Calculated properties

- short-circuited Rh(111)/Hf0.5Zr0.5O2(111)/Rh(111) capacitor with the film in the ferroelectric Pca2_1 phase, 6 cation planes thick, ordered alloy, fcc Rh strained to fit the film, abrupt single-domain model, polarization counted from cubic fluorite, with 1/2 O removed and 1/2 N added for each outermost cation at its top interface, polarized toward the top interface: PBEsol on r2SCAN+rVV10 geometries (remark: not checked against measurements) normal component of the electric field within the film (negative if directed against the polarisation) -1.6 MV/cm
- ferroelectric o-phase (Pca21) Hf0.5Zr0.5O2 (001) layer between two grounded Ti-terminated TiN (111) contacts, 8 cation planes thick, ordered alloy, rock-salt TiN strained to fit the film, abrupt single-domain model, polarization counted from cubic fluorite, with Sc in place of all the outermost cations and 1/2 O removed for each outermost cation at its top interface, polarized away from the top interface: TASK on r2SCAN+rVV10 geometries (remark: not checked against measurements; the film became distorted at an interface) normal component of the electric field within the film (negative if directed against the polarisation) -9.5 MV/cm
- polar orthorhombic Hf0.5Zr0.5O2(001) thin film (space group Pca2_1) with silicon-terminated CoSi2(001) top and bottom electrodes shorted together, 8 cation planes thick, ordered alloy, fluorite-type CoSi2 strained to fit the film, abrupt single-domain model, polarization counted from cubic fluorite, with 1 O added for each outermost cation at its top interface, polarized toward the top interface: PBEsol on r2SCAN+rVV10 geometries (remark: not checked against measurements; the electrode is strained by up to 5.1%; an electrode reconstructed) normal component of the electric field within the film (negative if directed against the polarisation) -1.5 MV/cm
- orthorhombic (Pca2_1) ZrO2(001) ferroelectric capacitor with W(110) electrodes at zero bias, 8 cation planes thick, bcc W strained to fit the film, abrupt single-domain model, polarization counted from cubic fluorite, with 1/2 F added for each outermost cation at its top interface, polarized away from the top interface: PBEsol on r2SCAN+rVV10 geometries (remark: not checked against measurements) normal component of the electric field within the film (negative if directed against the polarisation) 3.1 MV/cm
- a shorted capacitor of polar (Pca21) Hf0.5Zr0.5O2 (001) between Mo(110) electrodes, 8 cation planes thick, ordered alloy, bcc Mo strained to fit the film, abrupt single-domain model, polarization counted from cubic fluorite, with 1/2 O removed and 1/2 F added for each outermost cation at its top interface, polarized away from the top interface: PBEsol on r2SCAN+rVV10 geometries (remark: not checked against measurements) normal component of the electric field within the film (negative if directed against the polarisation) 0.2 MV/cm
- a shorted capacitor of wurtzite Al0.67Sc0.33N (0001) between Pt(111) electrodes, 8 cation planes thick, ordered alloy with zigzag chains of the rarer cation, fcc Pt strained to fit the film, abrupt single-domain model, with Mo in place of the metal of the electrode's first plane at its top interface, polarized toward the top interface: TASK on r2SCAN+rVV10 geometries (remark: not checked against measurements; an electrode reconstructed) normal component of the electric field within the film (negative if directed against the polarisation) -2.4 MV/cm
- short-circuited Pt(001)/BaTiO3(001)/Pt(001) capacitor with a tetragonal P4mm film, BaO-terminated film of 17 cation planes under -3% biaxial strain, fcc Pt electrodes coherently strained to the film, sharp interfaces, monodomain: RPBE on r2SCAN+rVV10 geometries (remark: not checked against measurements) normal component of the electric field within the film (negative if directed against the polarisation) 0.8 MV/cm
- orthorhombic (Pca2_1) Hf0.5Zr0.5O2(001) ferroelectric capacitor with W(110) electrodes at zero bias, 8 cation planes thick, ordered alloy, bcc W strained to fit the film, abrupt single-domain model, polarization counted from cubic fluorite, with 1/2 O removed and 1/2 F added for each outermost cation at its top interface, polarized away from the top interface: r2SCAN+rVV10 (remark: not checked against measurements) normal component of the electric field within the film (negative if directed against the polarisation) 3.9 MV/cm
- a shorted capacitor of polar (Pca21) HfO2 (001) between Si-ended MoSi2(001) electrodes, 8 cation planes thick, tetragonal MoSi2 strained to fit the film, abrupt single-domain model, polarization counted from cubic fluorite: TASK on r2SCAN+rVV10 geometries (remark: not checked against measurements) normal component of the electric field within the film (negative if directed against the polarisation) 6.0 MV/cm
- ferroelectric o-phase (Pca21) ZrO2 (001) layer between two grounded Ti-terminated TiN (111) contacts, 8 cation planes thick, rock-salt TiN strained to fit the film, abrupt single-domain model, polarization counted from cubic fluorite, with 1/2 H added for each outermost cation at its top interface, polarized toward the top interface: TASK on r2SCAN+rVV10 geometries (remark: not checked against measurements) normal component of the electric field within the film (negative if directed against the polarisation) -1.4 MV/cm
- ferroelectric o-phase (Pca21) Hf0.5Zr0.5O2 (001) layer between two grounded Ta-terminated TaN (111) contacts, abrupt-interface monodomain model, ordered alloy 8 cation planes thick, TaN (rock salt) epitaxially strained to the film, P vs. cubic fluorite, added O coverage of 1/2 per outermost cation at the upper interface, P toward the upper interface: r2SCAN+rVV10 (remark: not checked against measurements; an electrode reconstructed) normal component of the electric field within the film (negative if directed against the polarisation) 0.4 MV/cm
- short-circuited metal-insulator-metal stack of hexagonal wurtzite GaN(0001) with IrO2-terminated SrIrO3(001) on both sides, 8 cation planes, cubic perovskite SrIrO3 electrodes strained to the film, single domain: PBEsol on r2SCAN+rVV10 geometries (remark: not checked against measurements; an electrode reconstructed; an interface reacted; sensitive to spin) normal component of the electric field within the film (negative if directed against the polarisation) -0.9 MV/cm